DFT results

With PBEsol + harmonic transition-state theory on rescaled r²SCAN geometries and vibrations, we obtain for Clᵢ diffusion in vanadium (V) (Im3̄m) (remark: not checked against measurements; run without spin, though r2SCAN would give the crystal moments) a log₁₀[D(100 °C)/(m² s⁻¹)] of -16.4, a log₁₀[D(400 °C)/(m² s⁻¹)] of -12.1, a log₁₀[D(800 °C)/(m² s⁻¹)] of -10.1, an Arrhenius activation energy Ea of diffusion at 400 °C of 0.71 eV and a log10 of the diffusion pre-exponential factor D0 (m²/s) at 400 °C of -6.8.